Co4Al3Si [R3] / PBEsol (remark: without LO-TO splitting) / highest Γ-point phonon frequency: 429 cm⁻¹
GeNiTa [Imm2, #44] / SevenNet-0 (machine-learned potential) (remark: without LO-TO splitting) / highest Γ-point phonon frequency: 281 cm⁻¹
PtCo4Al5 [P4/m] / EAM (force field) (remark: doubtful: it relaxed to a cell whose proportions differ from the given one's by over 8%; without LO-TO splitting) / highest Γ-point phonon frequency: 324 cm⁻¹
BeGePSb [Cc, #9] / PET-MAD-S 1.6 (machine-learned potential) (remark: without LO-TO splitting) / highest Γ-point phonon frequency: 584 cm⁻¹